Formula & Symmetry & System & Method & Mean outward shift of the defect site's first shell of neighbours [Å] & Largest shift of a host atom [Å] \\
\hline
MoB$_4$ & Immm, no. 71 & neutral B-site vacancy, 25-atom supercell & DFT-PBE & 0.139 & 0.235 \\
ordered In$_{0.5}$Al$_{0.5}$As$_{0.25}$Sb$_{0.75}$ & Pmm2, no. 25 & neutral antisite As on the Al sublattice (next to 2 As and 2 Sb), 32-atom supercell & DFT-PBE & 0.101 & 0.247 \\
MoSTe & P3m1, no. 156 & neutral S-site vacancy (site 1 of 4), 36-atom supercell & PBE+D3(BJ) & 0.042 & 0.130 \\
LiPd$_2$Sn & Fm$\bar{3}$m, no. 225 & neutral antisite Sn on the Li sublattice, 32-atom supercell & DFT-r2SCAN & -0.016 & 0.098 \\
BNbO$_4$ & I4$_1$/amd, no. 141 & neutral B-site vacancy, 36-atom supercell & DFT-PBE & 0.087 & 0.087 \\
YAlO3 & R32 & neutral Y vacancy, 40-atom cell & DFT-r2SCAN & 0.189 & 0.754 \\
ordered CdS$_{0.5}$Se$_{0.5}$ & P3m1, no. 156 & neutral Cd-site vacancy (site 3 of 6), 36-atom supercell & DFT-PBEsol & -0.230 & 0.256 \\
Ti$_2$CN & R$\bar{3}$m, no. 166 & neutral N-site vacancy, 32-atom supercell & DFT-r2SCAN & 0.057 & 0.064 \\